Calculated properties

Task: estimate the result of a mean-field microkinetic model on optB88-vdW//rev-vdW-DF2 (worse than guessing on published processes) for thermal ALD of ZrAl3 on Al-terminated D023-ZrAl3(110) from Zr(N(CH3)2)3Cp, then AlH3(N(CH3)3) (doses: 10 Pa for 2 s then 100 Pa for 10 s, with 5 s purges) (remark: this model missed its lab check; the model has no sink for the precursor's carbon, so any that stays limits growth; the cycles deposit an excess of the co-reactant's metal, with solid AlN favoured).
Answer: net growth per cycle (GPC) of Al at 300 °C 2.8e+06 atoms/nm² and net growth per cycle (GPC) of Zr at 300 °C 0.00 atoms/nm²